ilmenite-type MnGeO$_3$, Ga substituting for Mn, 1 in 8 by GGA-PBEsol (remark: doubtful: the moment doesn't fit the electron count, so bands are partly filled on this k-mesh) → total magnetic moment per cell 4.964 μ_B, maximum local spin moment 4.383 μ_B
LaSnPb$_2$ (space group P4/mmm) by GGA-PBE → isotropic shear modulus μ (Hill approximation) 21.61 GPa, Young's modulus (Voigt–Reuss–Hill average) 56.60 GPa, maximum zone-centre vibrational frequency of the computational cell 119.3 cm^-1, mixing energy relative to LaPb$_3$ and LaSn$_3$ in the Pm$\bar{3}$m structure 6.601 meV/atom, polycrystalline Poisson's ratio ν (Hill average) 0.309, polycrystalline P-wave velocity 2.898 km s⁻¹
NbMo (space group Cmmm), (100) surface, 11.3 Å film by GGA-PBEsol → electronic DOS in a window of about ±0.2 eV centered on the Fermi energy 1.276 states/eV per atom
ScGa$_2$AlN$_4$ (space group P3m1) by HSE → theoretical energy gap 3.84 eV